Simulation summary

Formula	Symmetry	System	Theory	Remark	Formation energy [eV]
monoclinic Ba3Pt7Sn2	C2/m	neutral carbon at an interstitial site (C_i), vs. pure elements, 36 atoms/cell	MACE-MPA-0 (machine-learned potential)	-	1.50
Ag2CrGaF8	Cmmm	neutral F vacancy (next to 1 Cr), 24-atom cell, from the pure elements	vdW-DF-cx	doubtful: it includes the strain energy of another functional's geometry	4.36
monoclinic Cs2CaCd2Te4	C2/m	neutral calcium on the cadmium site (CaCd), vs. pure elements, 36 atoms/cell	PET-MAD-S 1.6 (machine-learned potential)	-	-1.95
tetragonal In2GaAsSb2	I-4m2	neutral gallium on the antimony site (GaSb), vs. pure elements, 30 atoms/cell	DFT (LDA)	doubtful: it includes the strain energy of another functional's geometry	1.33